DFT results

formula; system; functional; remark; surface reaction barrier from the adsorbed reactant, E_act [eV]; transition-state energy relative to the separated reactants [eV]; reverse barrier height with respect to the products in their adsorbed state [eV]; overall barrier height, largest energy difference between any state and a later, higher one, counting desorption [eV]
SiO2(101) surface (α-cristobalite) bearing 4.9 OH/nm² as single silanols; "reaction O-WCl4* + H2 → O-WHCl3* + HCl (co-reactant's ligand exchange; following O-H* + WCl5 → O-WCl4* + HCl; the grafted W is bonded to one O and one OH of the surface), slab model with a 1.63 nm² lateral cell"; r²SCAN+rVV10; this method missed its lab check on barriers; 1.07; 0.98; 0.20; 1.18